{"compound": "FeTe (ferrous telluride)", "space_group": "Cmme, No. 67", "method": "HSE06 hybrid DFT", "calculated direct gap E_g^dir [eV]": 1.13}
{"compound": "Re2N", "space_group": "P6_3/mmc, No. 194", "method": "r2SCAN meta-GGA", "net magnetic moment μ [μB/atom]": 0.00}
{"compound": "cubic caesium potassium antimonide", "method": "HSE06 hybrid DFT", "calculated energy band gap [eV]": 1.56, "observed": "band gap 1.0 eV"}
{"compound": "MnNaF4", "space_group": "P2/c, No. 13", "method": "r2SCAN+U+rVV10", "theoretical density [g/cm³]": 3.41, "ΔE vs. competing phases [meV atom⁻¹]": 15}